{"formula": "Al5Ni", "sg": "C2/m", "xc": "MS2", "DOS within ~0.2 eV of EF [states/eV per atom]": 0.375}
{"formula": "AuCu2La3", "sg": "P4/mmm", "xc": "r2SCAN+D3(BJ)-ATM", "remark": "doubtful", "DOS within ~0.2 eV of EF [states/eV per atom]": 0.786}
{"formula": "Ge2PtZr", "sg": "P4/nmm", "case": "lattice fixed to that of ZrCoGe2", "xc": "LDA (VWN)", "DOS within ~0.2 eV of EF [states/eV per atom]": 0.417}
{"formula": "AlMg2Zn3", "sg": "R-3m", "case": "biaxially strained by -0.8% in the (0001) plane", "xc": "PBEsol", "DOS within ~0.2 eV of EF [states/eV per atom]": 0.324, "strain-induced change in total energy [meV per atom]": 0.871, "mean in-plane stress σ∥ (positive = tensile) [GPa]": -0.924}
{"formula": "Li2Pd3Zn", "sg": "P4/mmm", "xc": "r2SCAN+SOC", "DOS within ~0.2 eV of EF [states/eV per atom]": 0.186}
{"formula": "scandium dioxide", "sg": "P-1", "xc": "HSE03", "DOS within ~0.2 eV of EF [states/eV per atom]": 0.135}
{"formula": "CrMoPd8", "sg": "P4/m", "xc": "PBEsol", "remark": "not the ground state", "DOS within ~0.2 eV of EF [states/eV per atom]": 0.900, "spin polarization ratio near the Fermi energy [%]": 14.20, "GH [GPa]": 83.04, "VRH-averaged elastic modulus E [GPa]": 219.6, "C11 [GPa]": 301.1, "C12 [GPa]": 143.7}
{"formula": "CScY", "sg": "P2/m", "xc": "SCAN", "DOS within ~0.2 eV of EF [states/eV per atom]": 0.762}